1. Cs2CrO4 (Pnma): DFT (r2SCAN) hole Frohlich coupling 16.6, mean longitudinal polar phonon 24 meV
2. Rb3Sc(OH)6 (R-3c): DFT (r2SCAN) (remark: has imaginary modes; without LO-TO splitting) highest zone-center phonon 3805 cm-1
3. Sr3CoPtO6 (C2/c): r2SCAN+U energy above hull 0.0 meV/atom, density 6.80 g/cm³, formation energy with spin-orbit coupling -2.266 eV/atom
4. BaMgS2 (Pmmn): r2SCAN+rVV10 rms displacement at 298 K (Ba, a) 0.099 Å, rms displacement at 298 K (Ba, b) 0.112 Å, rms displacement at 298 K (Ba, c) 0.098 Å, rms displacement at 298 K (Mg, a) 0.105 Å, rms displacement at 298 K (Mg, b) 0.090 Å, rms displacement at 298 K (Mg, c) 0.094 Å